First-principles data

gas-phase reaction MoBr5 → MoBr4 + Br; r2SCAN-D4//PBE0-D3(BJ); bond dissociation enthalpy at 298 K: 138.3 kJ/mol
MeSO3H adsorbed on β-Si3N4(0001) with 6.0 F and 6.0 NH per nm², coverage 0.67 per nm², intact; r2SCAN+rVV10; net Bader charge on the adsorbate: 0.02 e; vacuum level shift on adsorption: 0.01 eV
unimolecular decomposition SiHClBrI⁻ → Cl + SiHBrI⁻ in vacuum; ωB97M-V//ωB97X-D3(BJ) (remark: not checked against measurements); dissociation energy at 0 K: 2.91 eV
hexagonal lanthanum oxide (P-3m1), La-site Fe (Fe_La), in its lowest form at each charge; HSE06 (remark: the supercell may bias an open shell's anisotropy; not checked against measurements); slope of the formation energy with tensile biaxial strain in the (001) plane (charge +2, Fermi level at the valence band top): 154 meV/%; slope of the formation energy with tensile strain under uniaxial stress along [100] (charge +2, Fermi level at the valence band top, minimum over orientations): 7 meV/%; slope of the formation energy with tensile strain under uniaxial stress along [100] (charge +2, Fermi level at the valence band top, maximum over orientations): 60 meV/%
Ni-substituted Al(111) (one host atom replaced in the top layer); RPBE on rescaled rev-vdW-DF2 geometries (remark: the same calculation in rev-vdW-DF2 missed its lab check on pure metals); substitution energy (Ni taken from ferromagnetic solid Ni, Al returned to solid Al): -0.60 eV; segregation energy (from the like site 4.7 Å deep, negative if this site is favored): 0.15 eV
first intermediate in the aqueous oxidation of the Si-H bond of Si(SiH3)2(OH)-H (a cluster model of silicon) by peracetic acid, 3 further explicit waters, etchant at 1 mol/L, multistep oxidation; at this point: adduct; ωB97M-V/SMD//B3LYP-D4; Si-H Wiberg bond order (bond to the leaving group): 0.89; intrinsic atomic orbital charge on the central Si: 0.72 e; intrinsic atomic orbital charge on the leaving H: -0.18 e
silicon-I, Sn-vacancy complex (v_Si–Sn_Si), net spin 1 μB at charge +1 and 2 μB at charge 0; r2SCAN (remark: it has rearranged away from the named sites; the spin is unsure; depends on the cell's size; this method missed its lab check); transition level above valence band (+1/0): 0.11 eV; transition level below conduction band (+1/0): 0.67 eV
amorphous Al2O3 with 7.2 OH per nm², reaction O-[C3H9Si]* + Ru(EtCp)2 → O-Ru(EtCp)* + [C3H9Si]EtCp (Ru(EtCp)2 = bis(ethylcyclopentadienyl)ruthenium) at a full inhibitor layer of (dimethylamino)trimethylsilane (bound by SiMe3(NMe2) + H* → SiC3H9* + C2H7N; 2.7 per nm²), less one molecule per cell,, 1.11 nm² cell, gas at 10 Pa; transition-state theory on r2SCAN+rVV10 (remark: not checked against measurements; one patch of a glass that a learned potential made; the slab has a lower form; with estimated vibrations); log10 of the net rate per site in s⁻¹, ignoring competing reactions (150 °C): -38.9; log10 of the net rate per site in s⁻¹, ignoring competing reactions (250 °C): -30.8; log10 of the net rate per site in s⁻¹, ignoring competing reactions (350 °C): -25.5
isolated lead atom on a free-standing hexagonal BN monolayer with a quadruple vacancy, formed by removing one B atom and the three atoms bonded to it; RPBE on r2SCAN+rVV10 geometries (remark: the same calculation in r2SCAN+rVV10 missed its lab check); binding energy (at its deepest site, against the free atom, positive if bound): 0.46 eV; energy relative to an adatom on the pristine sheet (at its deepest site): -0.44 eV
gas-phase conversion of SiCl₄ to SiCl₃OH via protonolysis by H₂O with release of HCl; transition-state theory with Eckart tunneling on ωB97M-V//ωB97X-D3(BJ) (remark: this method missed its lab check on rates); log10 of the reaction probability per collision (100 °C, high-pressure limit): -16.0; log10 of the reaction probability per collision (200 °C, high-pressure limit): -13.4; log10 of the reaction probability per collision (300 °C, high-pressure limit): -11.7; log10 of the reaction probability per collision (400 °C, high-pressure limit): -10.4
BuNH2 adsorbed on bare θ-TaN(0001), ending in Ta, coverage 1.12 per nm², intact; r2SCAN+rVV10 (remark: this method missed its lab check; the surface is metastable, as it has a lower form); adsorption energy (negative if bound): -1.77 eV
single Mo atom on free-standing graphene with a C monovacancy; HSE06+rVV10 on r2SCAN+rVV10 geometries (remark: the same calculation in r2SCAN+rVV10 missed its lab check); binding energy (at its deepest site, against the free atom, positive if bound): 7.19 eV; energy relative to the free atom (at the transition state for passing through): -2.65 eV; energy relative to an adatom on the pristine sheet (at its deepest site): -6.93 eV; energy relative to an adatom on the pristine sheet (at the transition state for passing through): -2.38 eV